DFT results

amorphous form of InGaZnO4, In atom (with a share of the trapped electrons; neighbours O at 2.17, 2.19, 2.26, 2.30 and 2.31 Å; nearest metal In at 2.97 Å; 3.21 Å from the defect) at interstitial H (charge -1; as a hydroxyl; nearest metals Ga at 2.5 Å, Ga at 2.5 Å, Ga at 2.8 Å, Ga at 2.9 Å and In at 3.0 Å)
functional: r²SCAN
remark: such values missed their lab check, which had only other elements; a learned potential made the glass; metals trap two of the electrons, and in HSE06 such forms are almost never as stable as charge +1; includes a lasting rearrangement of the glass
¹¹⁵In nuclear quadrupole coupling constant (C_Q): 126 MHz
quadrupolar asymmetry parameter ηQ: 0.20

amorphous indium gallium zinc oxide with an atomic ratio of In:Ga:Zn = 2:1:1, In atom (with a share of the trapped electrons; neighbours O at 2.17, 2.21, 2.25 and 2.26 Å; nearest metal Ga at 2.75 Å; 1.69 Å from the defect) at an O vacancy (charge 0; the missing O was bonded to 1 In, 1 Ga and 1 Zn; nearest metals Ga at 1.5 Å, In at 1.7 Å, Zn at 2.0 Å, Ga at 3.1 Å and Zn at 3.5 Å)
functional: LAK on r2SCAN geometries
remark: such values missed their lab check, which had only other elements; a learned potential made the glass
¹¹⁵In nuclear quadrupole coupling constant (C_Q): 243 MHz
quadrupolar asymmetry parameter ηQ: 0.68